Calculated properties

Crystal; Symmetry; System; Method; Remark; Result
Sc2RuCo; P4/mmm; Ni_Co defect, 1 in 8; PBEsol; -; ΔE_sub -0.5 eV
Cu3BiTe4; Fmm2; -; PBEsol; doubtful: the k-mesh, or the interpolation on it, may be too coarse; "a 8.555 angstrom; b 8.609 angstrom"
YRhZn; P31m; Rh_Y⁰ defect, 27-atom cell; r²SCAN+SOC; -; average DOS within approximately ±0.4 eV of the Fermi level 0.464 states/eV per atom
LiNbO3-type ZnGeO3; R3c; In substituting for Ge, 1 in 8; r2SCAN; -; "a 5.051 angstrom; lattice parameter c 13.33 angstrom; ⟨d⟩ from the doped site to its 6 NNs 2.117 angstrom; relative change in mean atomic volume 3.549 %"
HfCu4Zn4; I4/mmm; In_Zn defect, 1 in 12; r2SCAN; -; ΔE_sub 0.4 eV
D03 Fe3Ga; -; Ni_Ga defect, 25% Ni; PBEsol; -; "average DOS within approximately ±0.4 eV of the Fermi level 1.022 states/eV per atom; near-E_F spin polarization -37.86 %; total spin moment m_s of the cell 26.76 μ_B; largest atomic spin magnetic moment 2.403 μ_B"
SrCuSi3; I4mm; neutral Cu vacancy, 25-atom cell, from the pure elements; MACE-MPA-0 (machine-learned potential); -; E_form 1.3 eV
InGa5Al2P8; Pm; In_P⁰ defect (site 6 of 8), 32-atom cell, from the pure elements; PET-MAD-S 1.6 (machine-learned potential); -; E_form 4.1 eV
CoNi7Ge4; Pm; V_Ge⁰ defect (site 2 of 4), 24-atom cell, from the pure elements; HSE06; doubtful: it includes the strain energy of another functional's geometry; E_form 2.7 eV
Ti6CoS2; P-62m; -; PBEsol; -; softest optical mode frequency at q = 0 (negative if unstable) 151.8 cm^-1
Hf2Zr2Al3; P6/mmm; -; r²SCAN+SOC; -; average DOS within approximately ±0.4 eV of the Fermi level 0.519 states/eV per atom
Chevrel-phase NpMo6Se8; R-3; Nb substituting for Mo, 1 in 12; PBEsol; -; "a 9.246 angstrom; lattice parameter c 11.89 angstrom; ⟨d⟩ from the doped site to its 9 NNs 2.683 angstrom; relative change in mean atomic volume 0.368 %"